Ga2MoO6 (P42/mnm), Hg substituting for Ga, 1 in 8 by r²SCAN (remark: doubtful: it includes the strain energy of another functional's geometry) => substitutional energy 6.21 eV
C₂NNbZr₂ (P3̄m1), Ta substitutional on Nb (Ta_Nb), 1 of 4 replaced by LDA (remark: doubtful: it includes the strain energy of another functional's geometry) => substitutional energy -0.19 eV
ordered Ga₀.₄Al₀.₆Sb (C2), Sn substitutional on Ga (Sn_Ga), 1 of 6 replaced by PET-OMat-S (machine-learned potential) => substitutional energy 0.61 eV
Ga2NP (R3m), Ge substituting for P, 1 in 7 by WC (remark: doubtful: it includes the strain energy of another functional's geometry) => substitutional energy 1.56 eV
willemite-II Si3N4 (I-43d), S substituting for N, 1 in 16 by WC (remark: doubtful: it includes the strain energy of another functional's geometry) => substitutional energy 5.04 eV
Ag2Ga2TeSe3 (Fmm2), Pb substituting for Ga, 1 in 8 by PET-OMat-S (machine-learned potential) => substitutional energy 0.77 eV
BCLa (I4mm), Ba substitutional on La (Ba_La), 1 of 8 replaced by LAK (remark: doubtful: it includes the strain energy of another functional's geometry) => substitutional energy 2.30 eV
HfSe₄Sn (P3̄m1), I substitutional on Se (I_Se) (next to 3 Hf), 1 of 16 replaced by WC (remark: doubtful: it includes the strain energy of another functional's geometry) => substitutional energy -0.01 eV
Cu₂HgSe₄Si (I4̄), Ga substitutional on Si (Ga_Si), 1 of 4 replaced by SevenNet-l3i5+D3(BJ) (machine-learned potential) => substitutional energy -0.40 eV
ordered Si₀.₇₅Ge₀.₂₅O₂ (Cmmm), Bi substitutional on Si (Bi_Si) (site 2 of 2), 1 of 6 replaced by r²SCAN (remark: doubtful) => substitutional energy 8.66 eV
MoSeTe (P-6m2), As substituting for Se, 1 in 8 by LDA (remark: doubtful: it includes the strain energy of another functional's geometry) => substitutional energy 1.24 eV
ordered Ga₀.₂₅Al₀.₇₅P₀.₅Sb₀.₅ (P4̄m2), Sn substitutional on P (Sn_P), 1 of 8 replaced by PBE => substitutional energy 2.02 eV